Calculated properties

GaP(110) slab, otherwise clean, reaction AsH3(g) + CH3* → AsH2* + CH4(g) (exchange with a surface group; the molecule's H atom bonds to the surface group's C atom, and the rest of the molecule stays on the surface) at a surface Ga atom, H adsorbed on a neighboring P atom, simulation cell of 1.25 nm² / r2SCAN+rVV10 (remark: charges from the smooth valence density) / net Bader charge of the reacting Ga at the TS: 0.98 e / net Bader charge of the reacting C at the TS: -0.52 e / net Bader charge of the reacting As at the TS: 0.30 e / net Bader charge of the reacting H at the TS: 0.18 e